First-principles data

| compound | space group | system | functional | remark | result |
|---|---|---|---|---|---|
| Hf3MnIr2 | P4/mmm | (110) surface, 4.6 Å film | r²SCAN | - | computed band gap 0.00 eV |
| LaP2 | Cc | Sr(La) (site 3 of 4), 1 of 8 replaced | SevenNet-0+D3(BJ) (machine-learned potential) | - | substitution energy 1.10 eV |
| ordered Ta0.8125Nb0.1875 | Amm2 | neutral v(Nb) (next to 2 Nb and 6 Ta), 32 atoms/cell | MS0 | doubtful | density of states within about 0.4 eV of the Fermi level 1.214 states/eV per atom |
| Zn2GaPN4 | Pmn21 | - | r2SCAN+D3(BJ)-ATM | - | formation energy -0.62 eV per atom |
| BaWO4 (001) surface | P2_1/m | film 21.8 angstroms in thickness | HSE | - | mean distance to the nearest neighbour 1.966 Å; distance between the film's outermost nuclei 20.00 Å; shortest distance between two atoms 1.773 Å |
| Mn2IrRh2PtAl2 | P-4m2 | - | WC | - | computed band gap 0.00 eV |
| Pt9Cu2In | P4/mmm | neutral v(Pt) (site 1 of 4), 24 atoms/cell | GGA-PBEsol | - | density of states within about 0.4 eV of the Fermi level 0.842 states/eV per atom |
| BaMgO2 (100) surface | P4/nmm | film 9.8 angstroms in thickness | HSE | - | mean distance to the nearest neighbour 2.158 Å; distance between the film's outermost nuclei 8.016 Å; shortest distance between two atoms 1.998 Å |
| PdAu4In (100) surface | C2/m | film 8.7 angstroms in thickness | GGA-PBEsol | doubtful | density of states within about 0.2 eV of the Fermi level 0.497 states/eV per atom |
| GaBAs2 | Fmm2 | neutral As(Ga) (site 2 of 2), 32 atoms/cell | r²SCAN | - | computed widest gap near the Fermi level 0.506 eV; computed gap between filled and empty levels 0.506 eV |
| Cu3Ge (10-11) surface | P6_3/mmc | film 12.2 angstroms in thickness | HSE | - | density of states within about 0.2 eV of the Fermi level 0.230 states/eV per atom |
| LaInOSe2 (100) surface | P4/nmm | film 4.1 angstroms in thickness | PBEsol+D3(BJ) | - | electron affinity 3.44 eV |
| SrVZnF6 | P312 | (11-20) surface, 5.4 Å film | GGA-PBEsol | - | ionization energy 3.52 eV |
| Na5HCl4 | I4/mmm | - | PBEsol+D3(BJ) | - | hole mass (harmonic mean over directions) 2.921 m_e |
| Ga4Al3AsSb6 | Cm | In(Ga) (site 3 of 4), 1 of 12 replaced | r²SCAN | - | lattice constant a 7.498 Å; lattice constant b 4.317 Å; lattice constant c 24.80 Å; mean distance from the doped site to its 4 nearest neighbours 2.788 Å; change in volume per atom 0.982 % |
| wadsleyite (Mg2SiO4) | - | Ag(Si), 1 of 8 replaced | r²SCAN | - | net spin moment of the cell 3 μB; largest spin moment on one atom 0.724 μB |